First-principles data

pristine W(110), reaction MoCl5 → MoCl4* + Cl* at a full inhibitor layer of tris(dimethylamino)(methyl)silane (bound by SiMe(NMe2)3 → SiC5H15N2* + C2H6N*; 1.3 per nm²), slab cell with a surface area of 1.48 nm²
functional: r²SCAN+rVV10
remark: the inhibitors move aside, over an unknown barrier
transition-state Bader charge of the reacting Mo atom: 0.87 e
transition-state Bader charge of the reacting Cl atom: -0.63 e

pristine Mo(110), reaction Ru(EtCp)2 → C14H17Ru* + H* (by C-H scission; Ru(EtCp)2 = bis(ethylcyclopentadienyl)ruthenium) at a full inhibitor layer of pyridine (bound by pyridine → C5H4N* + ½ H2; 4.6 per nm²), slab cell with a surface area of 1.54 nm²
functional: r²SCAN+rVV10
remark: the inhibitors move aside, over an unknown barrier
transition-state Bader charge of the reacting Mo atom: 0.27 e
transition-state Bader charge of the reacting C atom: -0.25 e
transition-state Bader charge of the reacting H atom: -0.17 e

TiN (100), bare, reaction MoOF4 → MoOF3* + F* at a full inhibitor layer of aniline (bound by aniline → C6H6N* + ½ H2; 4.5 per nm²), slab cell with a surface area of 1.78 nm²
functional: r²SCAN+rVV10
remark: the inhibitors move aside, over an unknown barrier
transition-state Bader charge of the reacting Mo atom: 2.33 e
transition-state Bader charge of the reacting F atom: -0.74 e

MoO$_{3}$(010) (α phase, bare surface), ligand transfer O* + SiF4 → O-SiF3* + F*, which hands F to a top Mo atom (originally bonded to 6 O), A = 1.29 nm² per surface cell
functional: r²SCAN+rVV10
remark: the slab may be too thin
transition-state Bader charge of the reacting Mo atom: 2.87 e
transition-state Bader charge of the reacting O atom: -1.07 e
transition-state Bader charge of the reacting Si atom: 3.38 e
transition-state Bader charge of the reacting F atom: -0.80 e

silanol-terminated SiO$_{2}$(101) in the α-cristobalite structure, α$_{OH}$ = 4.9 OH/nm² (single silanols only), reaction O-Mo(NtBu)2(NMe2)* + H → O-Mo(NtBu)2* + HNMe2 (ligand's removal by a hydrogen atom; following O-H* + Mo(NtBu)2(NMe2)2 → O-Mo(NtBu)2(NMe2)* + HNMe2; the grafted Mo is bonded to one O of the surface), lateral cell area of 1.63 nm²
functional: r²SCAN+rVV10
transition-state Bader charge of the reacting Mo atom: 2.17 e
transition-state Bader charge of the reacting N atom: -1.00 e
transition-state Bader charge of the reacting H atom: -0.05 e